At the rVV10 level, a nanosheet of Co₂Te₂ClBr in Pmm2, No. 25 (1-layer slab) shows an electronic DOS in a window of about ±0.2 eV centered on the Fermi energy of 0.470 states/eV per atom, a degree of spin polarisation around EF of -8.56 % and a largest single-site spin moment (m_max) of 0.175 μ_B.
At the r²SCAN level, the (010) face of Bi₄S₃Se₃ in Pmc2₁, No. 26 (11.5 Å thick) shows a surface energy per unit area of 0.24 J/m^2.
At the vdW-DF-cx level, a sheet of NaTaBr6 in C2/m (2 layers) shows an ionization potential of 6.84 eV.
According to HSEsol, In₄GaAs₅ in I-4, No. 82 has a calculated bandgap of 0.41 eV. In experiments on Ga0.2In0.8As (alloy, F-43m), the band gap is 0.51 eV (film, 300 K, direct, epitaxial single crystal on (100) GaAs, n = 1e17 to 1e18 cm-3, electroreflectance).
At the r²SCAN level, the (100) face of CoPdNi₂ in I-4m2, No. 119 (3.6 Å thick) shows a vacuum work function of 4.88 eV.
At the GGA-PBEsol level, the (010) face of Fr₄RbBr₅ in Immm, No. 71 (14.5 Å thick) shows an electron affinity of 1.74 eV.
At the HSE level, the (100) surface of YPt5Al2 in I4/mmm (10.2 Å film) shows a calculated bandgap of 0.00 eV.
At the N12 level, the (001) surface of Sc3Zn4Al2 in C2/m (21.8 Å film) shows a vacuum work function of 3.51 eV.